ZnMgO2 [No. 123], shear strain of +3% between the [001] and [100] directions by r2SCAN → CBM effective mass 0.26 m_e
GaP by PBEsol → CBM effective mass 0.31 m_e; vs experiment: electron mass = 0.25 m_e (n-type, cyclotron mass, B along [100], pulsed-field cyclotron resonance)
β-Li3Sb by PBEsol → CBM effective mass 0.36 m_e
alpha-quartz SiO2, +1% biaxial strain parallel to (0001) by PBEsol → CBM effective mass 0.50 m_e; vs experiment: SiO2 (amorphous): electron mass = 0.5 m_e (film, tunnelling effective mass, thermally grown thin oxide, Fowler-Nordheim tunnelling)
AlN, -2.25% biaxial strain parallel to (0001) by r2SCAN → CBM effective mass 0.30 m_e
half-Heusler NiScSb by PBEsol (remark: doubtful: the gap is so narrow that the bands may be inverted) → CBM effective mass 0.80 m_e
Cd2SSe [No. 115] by AM05 → CBM effective mass 0.08 m_e
La2O2Se [No. 164], under uniaxial strain of +1.5% in the [0001] direction by PBEsol (remark: doubtful) → CBM effective mass 0.84 m_e
HfSiC2 [No. 156] by PBEsol → CBM effective mass 0.33 m_e
cubic SrF2 [No. 225], +0.75% biaxial strain parallel to (110) by r2SCAN → CBM effective mass 0.52 m_e
rutile GeO2 by r2SCAN+D3(BJ) → CBM effective mass 0.26 m_e
CdCl2-type CdBr2 by LDA → CBM effective mass 0.23 m_e